- Cs₂NH₅ (Cm), neutral H monovacancy (VH) (site 1 of 4), simulation box of 32 atoms: AM05 net magnetic moment of the simulation cell (spin only) 1 μ_B, maximum local spin moment 0.229 μ_B
- Hf₃GeO₈ (P2/m), neutral Hf monovacancy (VHf) (site 1 of 2), simulation box of 24 atoms: MS-PBEl net magnetic moment of the simulation cell (spin only) 4 μ_B, maximum local spin moment 0.722 μ_B
- La₂NaC₃O₉F (P6̄m2), B at the C position (BC) (site 1 of 2), 1/9 substitution: r2SCAN+D3(BJ)-ATM net magnetic moment of the simulation cell (spin only) 1 μ_B, maximum local spin moment 0.202 μ_B
- RbCuO (rubidium copper oxide) (I4/mmm), Sr at the Rb position (SrRb), 1/12 substitution: r²SCAN (remark: doubtful) net magnetic moment of the simulation cell (spin only) 0.333 μ_B, maximum local spin moment 0.007 μ_B
- AlSeI (C2/m), S at the I position (SI), 1/12 substitution: HISS (remark: doubtful) net magnetic moment of the simulation cell (spin only) 1 μ_B
- MgLu₂TiO₆ (magnesium lutetium titanium oxide) (P2₁/c), Fe at the Ti position (FeTi), 1/4 substitution: r2SCAN+rVV10 net magnetic moment of the simulation cell (spin only) 4 μ_B, maximum local spin moment 3.244 μ_B
- CuSiO3 (P21/m), Re substituting for Cu, 1 in 6: r2SCAN+rVV10 (remark: not the ground state) net magnetic moment of the simulation cell (spin only) 8 μ_B, maximum local spin moment 3.323 μ_B
- AgBC₄N₄ (P4̄3m), Pt at the Ag position (PtAg), 1/4 substitution: PBEsol net magnetic moment of the simulation cell (spin only) 1 μ_B, maximum local spin moment 0.560 μ_B
- Al₅As₂Sb₃ (Cm), Sn at the Sb position (SnSb) (site 2 of 2), 1/9 substitution: WC (remark: doubtful) net magnetic moment of the simulation cell (spin only) 0.011 μ_B, maximum local spin moment 0.002 μ_B
- ε-InSe (P6̄m2), Ag at the Se position (AgSe) (site 1 of 2), 1/16 substitution: LDA (remark: doubtful) net magnetic moment of the simulation cell (spin only) 0.001 μ_B, maximum local spin moment 0.000 μ_B
- ThNCl (P4/nmm), Se at the Cl position (SeCl), 1/16 substitution: r²SCAN net magnetic moment of the simulation cell (spin only) 1 μ_B, maximum local spin moment 0.177 μ_B
- Ga₆Te₅Se, Hg at the Ga position (HgGa) (site 2 of 6) in a sheet, 1/18 substitution: mBEEF net magnetic moment of the simulation cell (spin only) 1 μ_B, maximum local spin moment 0.113 μ_B
- TiMnO₄ (titanium manganese oxide) (P2₁/c), P at the O position (PO) (next to 1 Mn and 2 Ti), 1/24 substitution: r2SCAN+rVV10 net magnetic moment of the simulation cell (spin only) 1 μ_B, maximum local spin moment 3.358 μ_B
- 2H-MoSe2 (P63/mmc), Na substituting for Mo, 1 in 8: rVV10 (remark: doubtful: the moment doesn't fit the electron count, so bands are partly filled on this k-mesh) net magnetic moment of the simulation cell (spin only) 2.132 μ_B, maximum local spin moment 0.436 μ_B
- Fe7InN2 (Fm-3m), Zn substituting for In, 1 in 4: PBEsol (remark: doubtful) net magnetic moment of the simulation cell (spin only) 45.35 μ_B
- MgGdIn (P-62m), neutral Ar interstitial, 27-atom cell: PBEsol net magnetic moment of the simulation cell (spin only) 63.66 μ_B, maximum local spin moment 7.040 μ_B
- HgZn₇Se₈ (mercury zinc selenide) (Pm), P at the Se position (PSe) (site 3 of 8), 1/16 substitution: PBEsol (remark: doubtful) net magnetic moment of the simulation cell (spin only) 0.393 μ_B, maximum local spin moment 0.074 μ_B
- hexagonal ZnIn2S4 (P-3m1), As substituting for S (site 1 of 4), 1 in 24: rVV10 (remark: doubtful: the moment doesn't fit the electron count, so bands are partly filled on this k-mesh) net magnetic moment of the simulation cell (spin only) 0.647 μ_B, maximum local spin moment 0.109 μ_B
- Cs2KInCl6 (Fm-3m), Pb substituting for In, 1 in 4: rMS-RPBEl net magnetic moment of the simulation cell (spin only) 0.997 μ_B, maximum local spin moment 0.263 μ_B
- beta-HgS, Co at the Hg position (CoHg), 1/16 substitution: r2SCAN+rVV10 net magnetic moment of the simulation cell (spin only) 2.926 μ_B, maximum local spin moment 2.364 μ_B
- Sr₂OsO₆ (strontium osmium oxide) (P3̄), neutral O monovacancy (VO), simulation box of 27 atoms: PBEsol (remark: doubtful: the moment doesn't fit the electron count, so bands are partly filled on this k-mesh) net magnetic moment of the simulation cell (spin only) 1.664 μ_B, maximum local spin moment 0.434 μ_B
- Ba₂TiSnO₆ (barium titanium tin oxide) (Fm3̄m), Al at the Sn position (AlSn), 1/4 substitution: r²SCAN (remark: doubtful) net magnetic moment of the simulation cell (spin only) 0.099 μ_B, maximum local spin moment 0.014 μ_B
- ZrCl₂I₂ (P2/c), neutral Cl monovacancy (VCl), simulation box of 30 atoms: r2SCAN+D3(BJ)-ATM net magnetic moment of the simulation cell (spin only) 1 μ_B, maximum local spin moment 0.456 μ_B
- Ruddlesden-Popper Ba2SnO4 (I4/mmm), P substituting for O (next to 2 Sn), 1 in 20: PBEsol net magnetic moment of the simulation cell (spin only) 1 μ_B, maximum local spin moment 0.403 μ_B